First-principles data

DFT-r2SCAN run on BAs (space group F-43m), under a constant hydrostatic pressure of 8 GPa, in shear on (111) along [11-2], other stresses relaxed, stress and strain counted from the hydrostatic state finished: d_min(B–As) at peak stress (neighbor pairs of the unstrained lattice) = 2.01 Å, maximum B–As bond length at peak stress (bonds as defined in the unstrained crystal) = 2.20 Å